Calculated properties

Calculations on Os substituting for Ru at the (10-11) coherent twin boundary in Ru (elemental ruthenium) [P6$_3$/mmc, No. 194] with DFT-r2SCAN (remark: not checked against measurements) yield a ΔE$_{seg}$ (smaller-volume site in the fault plane, negative = segregation favored) of 0.020 eV. Calculations on the C$_{i}$–N$_{i}$ complex in 4H-carborundum (lowest-energy structure taken separately for each charge) with DFT-HSE06 (remark: not checked against measurements) yield an Ω$_{rel}$ for q = -1 with E$_F$ at the valence-band maximum of 19.4 Å3, a relaxation volume at charge -1, Fermi level at the bottom of the conduction band of 19.0 Å3, a dE_f/dε_∥ ((001) biaxial strain, tension positive, charge state -1, E$_F$ = E$_{VBM}$) of -540 meV/%, a dE_f/dε for uniaxial stress ∥ [100] (ε > 0 in tension, q = -1, E$_F$ = E$_{VBM}$, min. over orientations) of -412 meV/% and a max. dE_f/dε over orientations (uniaxial stress ∥ [100], tensile ε > 0, q = -1, E$_F$ = E$_{VBM}$) of -86 meV/%. Calculations on the reaction 1/2 O2(g) → O(surface) on slab of Si$_{0.5}$Ge$_{0.5}$(100)-(2×1) with each dimer atom's dangling bond saturated by one Cl and a further 6.5 O atoms adsorbed per nm² (surface area of 1.23 nm² per cell) with RPBE//r²SCAN+rVV10 (remark: r2SCAN+rVV10 missed its lab check on metals; a rebuilt layer, which a real surface needn't reach; one random arrangement of the alloy) yield a mean reaction energy between zero coverage and this coverage of -3.57 eV and a ΔE$_r$ averaged over the coverage interval starting at 3.3 nm⁻² and ending at this coverage of -4.04 eV. Calculations on the reaction NH3* → NH2* + H* on Ir(100) with rev-vdW-DF2 (remark: not checked against measurements) yield a ΔE$_{rxn}$ (species adsorbed separately) of -0.35 eV. With LAK on r²SCAN geometries, we obtain for a Ga atom (bonded to 4 O; 2.93 Å from the defect) at an O vacancy (charge +2; the missing O was bonded to 1 Ga and 2 Zn; nearest metals Ga at 2.3 Å, Zn at 2.4 Å, Zn at 2.9 Å, Ga at 2.9 Å and Ga at 3.1 Å) in amorphous Ga-Zn-O with Ga:Zn = 1:1 (remark: such values missed their lab check; a learned potential made the glass) a ⁷¹Ga NMR quadrupolar coupling parameter C_Q of 6.0 MHz. With HSE06 on r²SCAN geometries, we obtain for an O atom (bonded to 2 In, 1 Ga and 1 Zn; 2.79 Å from the defect) at an O vacancy holding two H (charge 0; as two H on metals; the missing O was bonded to 2 In and 1 Zn; nearest metals Zn at 2.0 Å, In at 2.1 Å, Zn at 2.9 Å, In at 3.1 Å and Zn at 3.4 Å) in amorphous mixed oxide of indium, gallium and zinc in the atomic proportions 2:1:2 (remark: such values missed their lab check; a learned potential made the glass; includes a lasting rearrangement of the glass) a ¹⁷O quadrupolar coupling constant C_Q of -2.29 MHz. With r²SCAN on r²SCAN+rVV10 geometries, we obtain for a C atom (in C11H24HfN3, which has no bond to the surface; bonded to 3 H and N; one of 6 alike) of reacted HfCp(NMe2)3 (turned into C11H24HfN3 (with H from the slab, with no bond to the surface)) on (111)-oriented TiN with O on every N site of the next growth layer and H attached to one of every three such O atoms (at a coverage of 0.62/nm²) (remark: an idealized termination; other products may be lower) a Bader charge on C in the ground state of 0.26 e and a range of initial-state C 1s core-level shifts among like atoms (max − min) of 0.64 eV. Calculations on Ti_ads on free-standing monolayer puckered SnSe with dielectric-dependent range-separated hybrid r²SCAN (remark: the same atoms are lower as another defect; such values missed their lab check) yield an ε(0/+) − E$_v$ of 1.18 eV, an E$_c$ − ε(0/+) of 1.01 eV, an absolute (+1/0) transition level (vacuum level = 0) of -3.90 eV, an ε(−/0) − E$_v$ of 1.43 eV, an E$_c$ − ε(−/0) of 0.76 eV and an absolute (0/-1) transition level (vacuum level = 0) of -3.65 eV. Calculations on an In atom (bonded to 6 O; 2.83 Å from the defect) at an O vacancy holding two H (charge +2; as one H on metal and a hydroxyl; the missing O was bonded to 4 In; nearest metals In at 2.2 Å, In at 2.2 Å, In at 2.2 Å, In at 2.7 Å and In at 3.8 Å) in amorphous In-Ga-O with In:Ga = 3:1 with DFT-r2SCAN (remark: such values missed their lab check, which had only other elements; a learned potential made the glass) yield an indium-115 quadrupolar coupling C_Q of 256 MHz and an EFG tensor asymmetry of 0.46. With optB88-vdW//rev-vdW-DF2, we obtain for NiCl$_2$ on the (111) surface of nickel (remark: the same calculation in rev-vdW-DF2 missed its lab check on binding energies) a ΔG of adsorption at 200 °C and a pressure of 10 Pa, harmonic adsorbate model of -1.87 eV, a ΔG of adsorption at 300 °C and a pressure of 10 Pa, harmonic adsorbate model of -1.62 eV and a ΔG of adsorption at 400 °C and a pressure of 10 Pa, harmonic adsorbate model of -1.37 eV. With DFT-PBEsol, we obtain for the band of the symmetric B-H stretch of BH2 bonded to two Si (one mode per cell) at the reacting site after the step B2H6(g) → BH3* + BH3(g) (at the two atoms of one dimer (bare Si and bare Si)) on Si$_{0.25}$Ge$_{0.75}$(001)-(2×1) with all other surface sites capped by H (in-plane cell area of 2.5 nm²) (remark: the product may have lower forms) a mean bond length ⟨r⟩ of the stretching bonds of 1.211 Å. With DFT-HSE06, we obtain for interstitial In near the interface of amorphous SiO$_2$ on amorphous InGaZnO$_4$ (model 2) (0.6 Å inside a-SiO$_2$ from interface 1, O coordination number 6 (q = +3) and 6 (q = +1)) (remark: one site in one model; one charge is only metastable; includes a wider rearrangement of the stack; not converged with the cell's size; this method missed its lab check) a (+3/+2) charge transition level above the a-InGaZnO$_4$ VBM of 3.04 eV, an E$_{CBM}$(a-InGaZnO$_4$) − ε(+3/+2) of -0.41 eV, a (+3/+2) charge transition level above the a-SiO$_2$ VBM of 4.48 eV and an E$_{CBM}$(a-SiO$_2$) − ε(+3/+2) of 3.00 eV. Calculations on a free-standing (011) film of 12 cation layers cut from antipolar orthorhombic (Pbca) Hf0.5Zr0.5O2 (indexed on a 10.0 × 5.2 × 5.1 Å cell, Hf and Zr in alternate planes, bare) with r²SCAN+rVV10 (remark: not checked against measurements) yield a ⟨d$_M$–O⟩ for μ_2-O at the lower-E$_{vac}$ surface of 2.01 Å, an average Bader charge of 2-fold cation-coordinated oxygen at the lower-vacuum-level surface of -1.26 e, a ⟨d$_M$–O⟩ for μ_3-O at the lower-E$_{vac}$ surface of 2.14 Å and an average Bader charge of 3-fold cation-coordinated oxygen at the lower-vacuum-level surface of -1.32 e. With r²SCAN+rVV10, we obtain for a bilayer of GaSe-type Ga2SSe (Se-Ga-Ga-S from the bottom) on HfS2 with its upper layer shifted 1/6 of the cell's long diagonal from AbC CaaC stacking (A/B/C positions listed from the lowest plane, anions capitalized, commensurate cell from straining to a common lattice, AbC AbbA is at 1/3) (remark: not checked against measurements) an energy relative to AbC AbbA stacking of 41.47 meV per unit cell, an interlayer distance between facing atomic planes of 3.498 Å and a potential step ΔV (upper minus lower vacuum) of -135.8 mV. Calculations on the point defect Zn$_{i}$ in MgO (magnesium monoxide) (N$_{defect}$ = 1E+20 cm-3, zero defect charge) with r²SCAN + T-matrix and Boltzmann transport (remark: this method missed its lab check) yield a lattice thermal conductivity κ$_L$ at 200 K of 39.0 W/mK, a lattice thermal conductivity κ$_L$ at 400 K of 23.9 W/mK and a lattice thermal conductivity κ$_L$ at 600 K of 17.1 W/mK. Calculations on the reaction ZrCl4 → ZrCl3* + Cl* (dissociative adsorption) on bare anatase TiO2(101) (1.16 nm² cell) with transition-state theory on r²SCAN+rVV10 (remark: this method missed its lab check on barriers; a higher saddle may lie on the way) yield a log10 of the first-order rate constant in s⁻¹ for barrier crossing from the adsorbed state at 100 °C of 0.7, a log10 of the first-order rate constant in s⁻¹ for barrier crossing from the adsorbed state at 200 °C of 3.5, a log10 of the first-order rate constant in s⁻¹ for barrier crossing from the adsorbed state at 300 °C of 5.3 and a log10 of the first-order rate constant in s⁻¹ for barrier crossing from the adsorbed state at 400 °C of 6.6.